Simulation summary

At the r2SCAN level, Ga₄ScTi₂ (space group No. 139) shows a mean Bader charge (Sc) of 1.51 e, a mean Bader charge (Ti) of 1.07 e and a mean Bader charge (Ga) of -0.91 e.

According to r2SCAN, Cu₂GdLuO₂Te₂ (space group No. 99) has a mean Bader charge (Gd) of 2.03 e, a mean Bader charge (Lu) of 2.12 e, a mean Bader charge (Cu) of 0.24 e, a mean Bader charge (O) of -1.40 e and a mean Bader charge (Te) of -0.91 e.